Computed values

With PBE, we obtain for MnCoPt (I4mm) a calculated E_gap of 0.00 eV.
Calculations on tetragonal CsRbAu2 (P4/mmm) with PBE yield an a of 4.287 Å, a c-axis lattice parameter of 8.558 Å, a density ρ of 6.463 g/cm3 and a ⟨dNN⟩ of 3.678 Å.
With PET-OMAD-S (machine-learned potential), we obtain for tetragonal Al2PSb (P-4m2) (+1.2% shear strain between [110] and [001]) (remark: without LO-TO splitting) a highest-frequency Γ mode without LO–TO splitting of 386 cm⁻¹.
With GFN1-xTB (tight binding), we obtain for monoclinic SnSi3Ge4 (Cm) (-1.5% biaxial strain in the (100) plane) a calculated E_gap of 0.00 eV.